When Zr16N17(0001) surface [R-3m] is calculated with r2SCAN meta-GGA (remark: on (0001), O next to Zr, H to N), the r²SCAN co-adsorption energy of adjacent H2O fragments is -1.34 eV.
When the (10-10) surface of NbC [P63/mmc] is calculated with r2SCAN meta-GGA (remark: on (10−10), O next to Nb, H to C), the r²SCAN co-adsorption energy of adjacent H2O fragments is -1.45 eV.